DFT results

* amorphous In-Ga-Zn oxide (In:Ga:Zn = 5:1:6), O atom (bonded to 2 In and 2 Zn; 3.29 Å from the defect) at an O vacancy (charge 0; the missing O was bonded to 2 In and 2 Zn; nearest metals In at 1.6 Å, In at 1.9 Å, Zn at 2.3 Å, Zn at 2.7 Å and Zn at 2.9 Å): LAK on r2SCAN geometries (remark: such values missed their lab check; a learned potential made the glass) ¹⁷O quadrupole coupling C_Q (eQV_zz/h) -1.97 MHz